Simulation summary

Calculations on monoclinic UYbSi₂O₇ in C2, #5 with r²SCAN+U yield an Yb local moment of -0.44 Bohr magnetons and a U local moment of 2.04 Bohr magnetons.
With r²SCAN, we obtain for cubic Cr₃Mo in Fm3̄m, #225 a magnetic polarization J of 0.017 T and a spin polarization at the Fermi level of 4 %.
With r²SCAN, we obtain for K2Sc2HfS6 in C2/m a mean Bader atomic volume of potassium of 21.5 Å³, a mean Bader atomic volume of scandium of 10.1 Å³, a mean Bader atomic volume of hafnium of 12.2 Å³ and a mean Bader atomic volume of sulfur of 31.3 Å³.
With r²SCAN+rVV10, we obtain for triclinic C₁₂H₁₇NO₃ in P1̄, #2 a principal EFG component V_zz at the N site of -15.0 ×10²¹ V/m², a N quadrupolar asymmetry parameter η_Q of 0.81, a N quadrupolar coupling constant C_Q (absolute value) of 7.41 MHz and a maximum nitrogen nuclear quadrupole resonance (NQR) frequency of 7.05 MHz.
Calculations on monoclinic Ni₄TiZr₂P₄ in Pm, #6 with r²SCAN yield a C44 of 110 GPa, a C55 of 77.7 GPa, a C66 of 103 GPa, a C15 of -11.8 GPa, a C25 of 7.5 GPa and a C35 of -19.5 GPa.
Calculations on orthorhombic Al₅Pd₆Sc in Cmmm, #65 with r²SCAN yield a CIE L* of 75, a colour parameter a* of 1, a color parameter b* of 0.00 and a chroma C* of 1.
With r²SCAN, we obtain for cubic RhCa₄ in Pm3̄m, #221 a theoretical electronic band gap of 0.00 eV.
With r²SCAN, we obtain for NaSiP in Cmcm a real part of the dielectric function at 633 nm of 8.6 and an imaginary relative permittivity (2nk) at 633 nm of 1.3.
Calculations on rhombohedral Pu₃ScK₄S₈ in R3̄m, #166 with r²SCAN+rVV10 yield a principal EFG component V_zz at the Sc site of 0.39 ×10²¹ V/m², a Sc quadrupolar asymmetry parameter η_Q of 0.00, a Sc quadrupolar coupling constant C_Q (absolute value) of 2.06 MHz and a maximum scandium nuclear quadrupole resonance (NQR) frequency of 0.441 MHz.
Calculations on cubic InSc₃S in Pm3̄m, #221 with r²SCAN yield a shear modulus μ of 51.8 GPa, a Young's modulus of elasticity of 128 GPa, a Poisson coefficient of 0.24, a density of 4.22 g/cm³, an inverse volume compressibility of 81.4 GPa and a universal anisotropy index A^U of 1.3.
With r²SCAN+rVV10, we obtain for triclinic La₃CBr₅ in P1̄, #2 a d_NN(C–C) of 1.41 angstrom, a La–C nearest-neighbor distance of 2.34 angstrom and a La–Br nearest-neighbor distance of 2.93 angstrom.
Calculations on C15H15NSe2 in P-1 with r²SCAN+rVV10 yield a mean Bader atomic volume of carbon of 10.4 Å³, a mean Bader atomic volume of hydrogen of 6.2 Å³, a mean Bader atomic volume of nitrogen of 13.3 Å³ and a mean Bader atomic volume of selenium of 29.8 Å³.
With r²SCAN, we obtain for monoclinic Ir₂Ca₃C in C2/c, #15 an interband contribution to ε_2 at 3 eV of 9.5 and an interband contribution to ε_2 at 5 eV of 5.9.
Calculations on tetragonal ordered Ga₀.₇₅Al₀.₂₅P in I4̄2m, #121 with r²SCAN yield a m* of holes parallel to the (001) plane of 0.46 m₀ and a m*_h,∥c of 0.46 m₀.
Calculations on triclinic C₂₆H₂₄CuF₂N₄O₈ in P1̄, #2 with r²SCAN+rVV10 yield a distance to the convex hull of 223 meV/atom, a cohesive energy (E_coh) of 5.05 eV/atom and a density of 1.65 g/cm³.
Calculations on monoclinic NaK₂BAs₂ in C2/m, #12 with r²SCAN+rVV10 yield an effective electron mass at 14° to the a direction of 0.69 m₀, an effective electron mass in the b direction of 1.1 m₀ and an electron effective mass at 14° from the normal to the ab plane of 1.9 m₀.
With r²SCAN, we obtain for monoclinic Au₂Pt₃Ba₈ in C2/m, #12 a theoretical electronic band gap of 0.00 eV.
With r²SCAN, we obtain for Mg3RhIn4 in I4/mmm a density of states at the Fermi level of 0.37 per eV per atom.
With r²SCAN+rVV10, we obtain for monoclinic C₁₅H₁₀BrHgI₂N₃O in P2₁/m, #11 an average QTAIM charge of Hg of 0.52 e, an average QTAIM charge of C of 0.27 e, an average QTAIM charge of O of -1.21 e, an average QTAIM charge of N of -1.31 e, an average QTAIM charge of H of 0.13 e and an average QTAIM charge of I of -0.27 e.
Calculations on hexagonal CoTi₅ in P6₃/mmc, #194 with r²SCAN yield a CIE L* of 79, a colour parameter a* of 1, a color parameter b* of 0.00 and a chroma C* of 1.
With r²SCAN, we obtain for hexagonal Nb₃C₂S in P6₃/mmc, #194 a CIE L* of 85, a colour parameter a* of -1, a color parameter b* of 7 and a chroma C* of 7.
With r²SCAN+rVV10, we obtain for monoclinic Zr₂MnK₂Se₆ in C2/m, #12 a Zr–Se nearest-neighbor distance of 2.69 angstrom, a Mn–Se nearest-neighbor distance of 2.72 angstrom and a K–Se nearest-neighbor distance of 3.24 angstrom.
Calculations on monoclinic Ag₂Sr₄Ba₃ in C2/m, #12 with r²SCAN yield an average QTAIM charge of Ba of 0.32 e, an average QTAIM charge of Sr of 0.54 e and an average QTAIM charge of Ag of -1.56 e.
Calculations on monoclinic FeMgAs₂O₇ in P2₁/c, #14 with r²SCAN+U yield a V/N of 12.3 A^3/atom.